Calculated properties

Q: What does HSE06 give for a P interstitial defect in ordered Mg$_{0.5}$Zn$_{0.5}$Se (P$\bar{4}$m2) (an ordered alloy) (remark: a lower state may be missing; the guest may have taken a host atom's site; the host's gap may be too narrow; this method missed its lab check)?
A: The (+3/+1) charge transition level above the VBM is 0.42 eV and the (+3/+1) charge transition level below the CBM is 2.52 eV.

Q: What does DD-r2SCAN give for the Mg–vacancy pair in carbon (Fd$\bar{3}$m) (net spin 0 μB at charge 0 and 1 μB at charge -1, in a metastable form at charge -1) (remark: may be a broken-symmetry spin state)?
A: The (0/-1) charge transition level above the VBM is 2.52 eV and the (0/-1) charge transition level below the CBM is 3.06 eV.

Q: What does HSE06 give for a P substitutional on Te in zinc-blende cadmium telluride (remark: spin-orbit coupling matters here, and is left out; may be too deep; not checked against measurements)?
A: The (0/-1) charge transition level above the VBM is 0.18 eV and the (0/-1) charge transition level below the CBM is 1.40 eV.
In the lab, CdTe (F-43m) shows a defect level above the valence band of 0.32 eV (for P, deep hole trap P1 specific to P doping, not the shallow acceptor; emission activation energy, p-type, DLTS).

Task: estimate the r2SCAN result for Li on Ga's site next to interstitial H in β-Ga2O3 (C2/m) (on the Ga site with 4 O neighbours at a mean 1.84 Å, net spin 1 μB at charge +2 and 2 μB at charge +1) (remark: the same atoms are lower as another defect; one charge would lose its carrier to a band; this method missed its lab check).
Answer: (+2/+1) charge transition level above the VBM -0.50 eV and (+2/+1) charge transition level below the CBM 3.53 eV

Task: estimate the HSE06 result for Al on Si's site next to interstitial O in 4H-SiC (P63mc) (in its lowest form at each charge) (remark: not checked against measurements).
Answer: (0/-1) charge transition level above the VBM 1.36 eV, pressure coefficient of the (0/-1) charge transition level with respect to the valence band edge 5 meV/GPa and linear pressure coefficient of E$_{CBM}$ − ε(0/-1) -3 meV/GPa

Q: What does HSE06 give for O interstitial in an amorphous In-Ga mixed oxide (In:Ga = 1:5 by moles of metal) (at a site where it rests at charge 0 as a peroxide ion, with O bonded to Ga at 1.97 Å, Ga at 2.01 Å, and O bonded to Ga at 1.92 Å, Ga at 2.02 Å) (remark: a learned potential made the glass; not checked against measurements, and a related check on crystals missed; one site in one model; includes a lasting rearrangement of the glass)?
A: The (0/-2) charge transition level above the VBM is 1.58 eV.

Task: estimate the HSE06 result for Ca on Al's site next to Cl on O's site in α-Al2O3 (R-3c) (in its lowest form at each charge) (remark: not checked against measurements).
Answer: (+2/+1) charge transition level above the VBM 0.32 eV, pressure coefficient of the (+2/+1) charge transition level with respect to the valence band edge -9 meV/GPa and linear pressure coefficient of E$_{CBM}$ − ε(+2/+1) 61 meV/GPa

Q: What does DD-r2SCAN give for the complex formed by a F substitutional on O and an Y substitutional on Hf in baddeleyite-type hafnia (in its lowest form at each charge) (remark: not checked against measurements)?
A: The (0/-1) charge transition level above the VBM is 6.20 eV, the pressure coefficient of the (0/-1) charge transition level with respect to the valence band edge is 24 meV/GPa and the linear pressure coefficient of E$_{CBM}$ − ε(0/-1) is -16 meV/GPa.

Task: estimate the DD-RSH-CAM result for an Ag substitutional on Al in ordered In$_{0.75}$Al$_{0.25}$As (P$\bar{4}$3m) (an ordered alloy) (remark: spin-orbit coupling matters here, and is left out; less sure for a partly filled d or f shell).
Answer: (-1/-2) charge transition level above the VBM 0.52 eV and (-1/-2) charge transition level below the CBM 0.63 eV

Task: estimate the DD-r2SCAN result for the complex formed by a N substitutional on O and a Ti substitutional on In in bixbyite indium(III) oxide (in its lowest form at each charge) (remark: not checked against measurements).
Answer: (+3/+2) charge transition level above the VBM 1.48 eV, pressure coefficient of the (+3/+2) charge transition level with respect to the valence band edge -37 meV/GPa and linear pressure coefficient of E$_{CBM}$ − ε(+3/+2) 73 meV/GPa

Q: What does DD-r2SCAN give for a Si substitutional on Hf in ordered Hf$_{0.5}$Zr$_{0.5}$O$_2$ (Pc) (net spin 1 μB at charge +1 and 0 μB at charge 0) (remark: it has rearranged away from the named sites)?
A: The (+1/0) charge transition level above the VBM is 1.44 eV and the (+1/0) charge transition level below the CBM is 4.89 eV.

Q: What does HSE06 give for a Pt interstitial defect in cubic STO (Pm$\bar{3}$m) (remark: a lower state may be missing; spin-orbit coupling matters here, and is left out; less sure for a partly filled d or f shell; the host's gap is unsure; this method missed its lab check)?
A: The (+3/+2) charge transition level above the VBM is 0.50 eV and the (+3/+2) charge transition level below the CBM is 2.84 eV.

Q: What does HISS give for Sc on Ga's site next to interstitial F in wurtzite GaN (P63mc) (net spin 0 μB at charge +1 and 1 μB at charge 0) (remark: the same atoms are lower as another defect; one charge is never the lowest (negative U); this method missed its lab check)?
A: The (+1/0) charge transition level above the VBM is 0.96 eV and the (+1/0) charge transition level below the CBM is 3.10 eV.

Task: estimate the DD-PBE0 on r2SCAN geometries result for interstitial Ni in amorphous MgSiO$_3$ (mean over cells' lowest sites) (remark: not checked against measurements; a learned potential made the glass; charge or spin leaves the guest in some cells; this method may prefer other sites).
Answer: (+3/+2) charge transition level above the VBM 0.59 eV

Task: estimate the DD-RSH-CAM result for a Ru substitutional on Cd in ordered Mg$_{0.75}$Cd$_{0.25}$Te (P$\bar{4}$3m) (an ordered alloy) (remark: spin-orbit coupling matters here, and is left out; less sure for a partly filled d or f shell).
Answer: (+1/0) charge transition level above the VBM 0.60 eV, (+1/0) charge transition level below the CBM 2.76 eV, (0/-1) charge transition level above the VBM 2.11 eV and (0/-1) charge transition level below the CBM 1.24 eV

Task: estimate the DD-r2SCAN result for the complex formed by a substitutional Sn atom and a substitutional Zn atom in silicon-I (net spin 0 μB at charge 0 and 1 μB at charge -1).
Answer: (0/-1) charge transition level above the VBM 0.41 eV and (0/-1) charge transition level below the CBM 0.74 eV

Task: estimate the HISS result for Cu on Ti's site in anatase TiO2 (I41/amd) (net spin 5 μB at charge +2 and 4 μB at charge +1) (remark: the same atoms are lower as another defect; the host itself traps this carrier about as well; this method missed its lab check).
Answer: (+2/+1) charge transition level above the VBM 1.22 eV and (+2/+1) charge transition level below the CBM 3.24 eV

Q: What does r2SCAN with HSE06 band edges give for a Pt substitutional on Be in wurtzite beryllium oxide (P6$_3$mc) (remark: spin-orbit coupling matters here, and is left out; less sure for a partly filled d or f shell; an unsure finite-size correction; the carriers may be the host's own; a charge may not be stable; the host's gap may be too narrow)?
A: The (+3/+2) charge transition level above the VBM is 0.31 eV and the (+3/+2) charge transition level below the CBM is 9.26 eV.

Q: What does HSE06 give for a Bi substitutional on Al in B3 aluminum phosphide (remark: spin-orbit coupling matters here, and is left out)?
A: The (+2/+1) charge transition level above the VBM is 0.74 eV, the (+2/+1) charge transition level below the CBM is 1.55 eV, the (+1/0) charge transition level above the VBM is 1.33 eV and the (+1/0) charge transition level below the CBM is 0.95 eV.

Task: estimate the HSE06 result for the complex formed by a Ge substitutional on Al and a S substitutional on N in wurtzite aluminum nitride (P6$_3$mc) (in its lowest form at each charge) (remark: the pair may not be bound; not checked against measurements).
Answer: (+2/0) charge transition level above the VBM 3.87 eV, pressure coefficient of the (+2/0) charge transition level with respect to the valence band edge 14 meV/GPa and linear pressure coefficient of E$_{CBM}$ − ε(+2/0) 30 meV/GPa

Q: What does HSE06 give for the complex formed by a Ga-on-Zn antisite defect and a Zn vacancy in IGZO (P2/m) (with its cations ordered, net spin 1 μB at charge 0 and 0 μB at charge -1) (remark: one charge is never the lowest (negative U))?
A: The (0/-1) charge transition level above the VBM is 0.84 eV and the (0/-1) charge transition level below the CBM is 2.18 eV.

Q: What does r2SCAN give for Cu on Ga's site next to interstitial H in zinc-blende GaAs (F-43m) (net spin 1 μB at charge 0 and 0 μB at charge -1) (remark: depends on the cell's size; this method missed its lab check)?
A: The (0/-1) charge transition level above the VBM is 0.15 eV and the (0/-1) charge transition level below the CBM is 0.81 eV.

Task: estimate the DD-r2SCAN result for a C substitutional on S in 2H-tungsten disulfide (P6$_3$/mmc) (net spin 0 μB at charge 0 and 1 μB at charge -1).
Answer: (0/-1) charge transition level above the VBM 0.49 eV and (0/-1) charge transition level below the CBM 1.02 eV

Q: What does r2SCAN with HSE06 band edges give for a Cd substitutional on Ge in alpha-quartz germania (remark: the host's gap may be too narrow; the carriers probably lie mostly on the host's atoms)?
A: The (+2/0) charge transition level above the VBM is 1.93 eV and the (+2/0) charge transition level below the CBM is 3.56 eV.

Q: What does HSEsol give for Ga on Zn's site next to a vacancy of Zn in wurtzite ZnO (P63mc) (in its lowest form at each charge) (remark: its two charges lie on unlike sites or axes; not checked against measurements)?
A: The (0/-1) charge transition level above the VBM is 0.72 eV, the pressure coefficient of the (0/-1) charge transition level with respect to the valence band edge is -4 meV/GPa and the linear pressure coefficient of E$_{CBM}$ − ε(0/-1) is 19 meV/GPa.

Task: estimate the DD-RSH-CAM result for a Na substitutional on Ti in rhombohedral BTO (R3m).
Answer: (-1/-3) charge transition level above the VBM 1.76 eV and (-1/-3) charge transition level below the CBM 3.43 eV

Q: What does HSE06 give for a vanadium substitutional on Zn in zinc-blende ZnS (net spin 2 μB at charge +1 and 3 μB at charge 0)?
A: The (+1/0) charge transition level above the VBM is 1.79 eV and the (+1/0) charge transition level below the CBM is 1.59 eV.

Q: What does HSE06 give for a Nb substitutional on B in boron nitride (F$\bar{4}$3m) (remark: less sure for a partly filled d or f shell; the host's gap may be too narrow)?
A: The (+2/+1) charge transition level above the VBM is 1.80 eV, the (+2/+1) charge transition level below the CBM is 3.99 eV, the (+1/0) charge transition level above the VBM is 3.37 eV and the (+1/0) charge transition level below the CBM is 2.42 eV.

Task: estimate the HSE06 result for the complex formed by a Si substitutional on Al and an Al vacancy in zinc-blende aluminum arsenide (in its lowest form at each charge) (remark: the spin is unsure; not checked against measurements).
Answer: (0/-1) charge transition level above the VBM 0.79 eV, pressure coefficient of the (0/-1) charge transition level with respect to the valence band edge -15 meV/GPa and linear pressure coefficient of E$_{CBM}$ − ε(0/-1) -7 meV/GPa

Q: What does r2SCAN give for an extra Fe atom in OSG (SiCOH) in which one quarter of the bridges are CH$_2$ (mean over cells' lowest sites) (remark: not checked against measurements; the glass is a bond-switching model)?
A: The (+2/+1) charge transition level above the VBM is 1.35 eV, the (+1/0) charge transition level above the VBM is 2.54 eV and the (0/-1) charge transition level above the VBM is 4.23 eV.

Task: estimate the DD-RSH-CAM result for N on O's site in MgZnO2 (Pmc21) (an ordered alloy, on the 2a site with 2 Mg + 2 Zn neighbours at a mean 1.98 Å) (remark: a charge may not be stable; the host's gap may be too wide; this method missed its lab check).
Answer: (+4/+3) charge transition level above the VBM 1.12 eV and (+4/+3) charge transition level below the CBM 4.61 eV

Q: What does DD-r2SCAN give for Co on Zn's site in ZnTe (F-43m) (in its lowest form at each charge) (remark: not checked against measurements)?
A: The (0/-1) charge transition level above the VBM is 1.64 eV, the pressure coefficient of the (0/-1) charge transition level with respect to the valence band edge is -30 meV/GPa and the linear pressure coefficient of E$_{CBM}$ − ε(0/-1) is 135 meV/GPa.